First-principles data

With r2SCAN+rVV10, we obtain for the reaction Mo(CO)2(NO)* + H2 → MoH(CO)2(NO)* + H* (with that H on an atom that held the fragment) on Cu2O(100) with 5.6 bridging OH per nm² (a model of copper's native oxide), carrying the product of O-H* + Mo(MeCp)(CO)2(NO) → O-Mo(CO)2(NO)* + MeCpH (1.43 nm² cell) a H–O bond length of the newly formed bond in the product of 0.97 angstrom and a Mo–H bond length of the newly formed bond in the product of 1.93 angstrom.